Simulation summary

r2SCAN+SOC gives a W atom occupying a Mo lattice site (W_Mo) in rhombohedral MoNi₂Si₃ (R3m) (sublattice concentration 1/4) a substitution energy E_sub of 0.45 eV.